At the r2SCAN level, CoAu4Al4 (Cmmm) shows an E$_{form}$ of -0.33 eV atom⁻¹.
According to r2SCAN, BeAl2C2 (I-4) has a calculated bandgap of 1.48 eV.
According to r2SCAN, rhombohedral magnesium aluminum oxide Mg$_{3}$Al$_{2}$O$_{6}$ (R$\bar{3}$m) has a mass per unit volume of 3.40 g/cc, a decomposition energy (negative if stable) of 91 meV atom⁻¹ and a cohesion energy of 5.73 eV atom⁻¹.
According to the study of adsorption in HSE06+D4 (starting from r2SCAN's structures), a (010)-oriented α-magnesium pyrovanadate surface (P2$_{1}$/c) has an OH adsorption energy (HSE06+D4) of 2.30 eV.
At the r2SCAN, against HSE06's band edges level, a $\mathrm{Li_{Mg}}$ center in tetragonal magnesium zinc beryllium telluride Mg$_{2}$ZnBeTe$_{4}$ (I$\bar{4}$) shows a dopant acceptor ionisation energy from the valence-band edge of 0.41 eV and a min(E$_{T}$ − E$_{V}$, E$_{C}$ − E$_{T}$) for the deepest defect level of 0.41 eV.
According to r2SCAN, monoclinic As$_{5}$CaGe$_{2}$Ni$_{9}$Rh$_{3}$ (Pm) (temperature: 900, phases: crystal) has a crystal volume V at T = 900 K from ab initio MD of 14.67 Å^3/atom.
At the r2SCAN level, monoclinic As$_{7}$Be$_{8}$GaGdNa$_{7}$O$_{32}$ (C2) shows a modulus of rigidity of 39 GPa and a Young's modulus (Y) of 99 GPa.
According to r2SCAN+rVV10, CsGe2Ta8Te8 (P422) has a V/N of 27.6 Å^3/atom.
At the r2SCAN level, rhombohedral tin(II) phosphite (R3) shows a mass per unit volume of 3.20 g/cc, a decomposition energy (negative if stable) of 42 meV atom⁻¹ and a cohesion energy of 4.51 eV atom⁻¹.
At the r2SCAN+rVV10 level, rhombohedral intermetallic Ba$_{2}$SrLa$_{5}$Ga$_{12}$ (R$\bar{3}$m) shows a mass per unit volume of 5.61 g/cc, a decomposition energy (negative if stable) of 16 meV atom⁻¹, a cohesion energy of 3.90 eV atom⁻¹ and a DOS(E$_{F}$) of 0.56 per eV per atom.
At the r2SCAN level, Hf2ZrAl (I4/mmm) shows a V/N of 20.7 Å^3/atom.
According to r2SCAN+rVV10, orthorhombic potassium zinc telluride K$_{2}$ZnTe$_{2}$ (Ibam) has an E$_{form}$ of -1.03 eV atom⁻¹.
At the band alignment (HSE06, as a correction to r2SCAN) level, a (001)-oriented double perovskite CaO$_{6}$Sr$_{2}$W surface (P2$_{1}$/c) (against: GaN) (remark: from the mean of two faces 1.3 eV apart; about 1.7 eV more on a face of like energy) shows a HSE06 valence band offset (hole barrier) from GaN of -0.23 eV.
According to r2SCAN, rhombohedral tantalum carbide Ta$_{3}$C$_{2}$ (R$\bar{3}$m) has an E$_{form}$ of -0.70 eV atom⁻¹.
According to RPBE, a (010)-oriented orthorhombic intermetallic Ni$_{2}$GaSn surface (Pmn2$_{1}$) (remark: relaxed again to a volume 8% larger than its try's) has a RPBE adsorption energy of H of -0.04 eV.
At the r2SCAN level, In3GaN4 (Pmc21) shows an E$_{form}$ of -0.22 eV atom⁻¹.
At the r2SCAN+U level, triclinic copper tantalum molybdenum oxide CuTa$_{16}$Mo$_{7}$O$_{48}$ (P1) (remark: the magnetic order is undecided) shows a magnetic moment per atom of 0.04 μ_B/atom.
According to r2SCAN, a (11$\bar{2}$3)-oriented rhombohedral lanthanum yttrium gallium oxide La$_{8}$YGa$_{7}$O$_{24}$ surface (R$\bar{3}$) has an E$_{surf}$ of 1.23 J/m^2.
At the r2SCAN level, a (102)-oriented orthorhombic intermetallic CaAu surface (Pnma) shows an E$_{surf}$ of 0.73 J/m^2.
According to r2SCAN, a (101)-oriented monoclinic BiLiMoO$_{6}$Sr surface (P2$_{1}$) has an E$_{surf}$ of 0.48 J/m^2.
According to r2SCAN+U, Fe5RhB2O12 (P21/m) has a mass per unit volume of 5.12 g/cc and a decomposition energy (negative if stable) of 25 meV atom⁻¹.
According to r2SCAN, a (100)-oriented orthorhombic intermetallic Mg$_{5}$Ag$_{9}$ surface (Pmma) has an E$_{surf}$ of 0.89 J/m^2.
According to r2SCAN, a (010)-oriented triclinic Cd$_{3}$Na$_{14}$O$_{20}$Sb$_{4}$ surface (P$\bar{1}$) (remark: may be polar) has an E$_{surf}$ of 0.88 J/m^2.
At the HSE06, with the vacuum from r2SCAN+rVV10 level, a (0001)-oriented trigonal HgO$_{6}$Sb$_{2}$ surface (P$\bar{3}$1m) shows an IP_HSE06 of 8.19 eV and an EA (HSE06, most stable surface) of 6.02 eV.
At the HSEsol level, monoclinic Al$_{16}$HgPb$_{7}$S$_{16}$Se$_{16}$ (P2) shows an E$_{form}$ of -0.96 eV atom⁻¹.
According to r2SCAN, rhombohedral titanium gallium carbide Ti$_{5}$Ga$_{2}$C$_{3}$ (R$\bar{3}$m) has a magnetic moment per atom of 0.00 μ_B/atom.
According to r2SCAN+rVV10, triclinic As$_{8}$Bi$_{23}$MoTe$_{24}$ (P1) has a mass per unit volume of 7.63 g/cc, a decomposition energy (negative if stable) of 99 meV atom⁻¹, a cohesion energy of 2.78 eV atom⁻¹ and a DOS(E$_{F}$) of 0.07 per eV per atom.
At the HSE06 with spin-orbit coupling level, monoclinic Br$_{2}$IZr (C2) shows a calculated bandgap of 1.05 eV.
According to r2SCAN, monoclinic copper niobium oxide CuNbO$_{3}$ (C2/m) has a mass per unit volume of 4.93 g/cc, a decomposition energy (negative if stable) of 32 meV atom⁻¹ and a cohesion energy of 5.91 eV atom⁻¹.
According to r2SCAN, tetragonal yttrium indium oxide Y$_{7}$In$_{3}$O$_{2}$ (I4/mmm) has a modulus of rigidity of 42 GPa and a Young's modulus (Y) of 106 GPa.
At the r2SCAN+rVV10 level, NaGe30MoTe8Se24 (R3m) shows a V/N of 24.3 Å^3/atom.
At the r2SCAN+rVV10 level, cubic chromium diselenide (Fd$\bar{3}$m) shows a modulus of rigidity of 14 GPa and a Young's modulus (Y) of 38 GPa.